Experiment gives SnSe (Fm-3m) a = 6.02 Å (halite, 298 K). Experiment gives SnSe (orthorhombic, Pnma) a density of 6.179 g/cm³ (300 K). With PBEsol, we obtain for rock-salt SnSe (No. 225) a lattice constant a of 5.941 Å, a mass density of 6.263 g cm⁻³, a mean NN distance of 2.970 Å and an average distance from Sn to its 6 nearest neighbors of 2.970 Å.
With PBE+D3(BJ), we obtain for a sheet of Sn2Ge2SeS7 (remark: doubtful: it includes the strain energy of another functional's geometry) an E_mix (reference: SnGeSe4 and SnGeS4 sheets of the same type) of 0.347 meV per atom.
Calculations on a substitutional germanium impurity at the silicon site (site 4 of 4) in TiNbSi4 (No. 38) (with 25% germanium) with r2SCAN yield an average DOS within approximately ±0.4 eV of the Fermi level of 0.396 states/eV per atom.
With HSEsol, we obtain for a substitutional bismuth impurity at the sulfur site (site 1 of 2) in ZnPS3 (No. 12) (substitution level 1/18) (remark: doubtful) a total spin magnetic moment of the cell of 0.000 μ_B and a largest atomic spin magnetic moment of 0.000 μ_B.
With LDA, we obtain for CdSnPbCl6 (No. 149) (remark: doubtful) a direction-averaged hole mass mh (harmonic mean) of 0.810 m₀.
With PBEsol+D3(BJ), we obtain for a sheet of InGaSe2 a CBM depth below vacuum of 3.97 eV.
With PET-OMat-S (machine-learned potential), we obtain for neutral silicon on the copper site in ZrCuSiP (No. 129) (32-atom supercell, referenced to the pure elements) a formation enthalpy of 1.72 eV.
Calculations on Sc2InN3 (No. 164) with HSE06+D3(BJ)-ATM yield a computed lowest direct bandgap of 3.385 eV.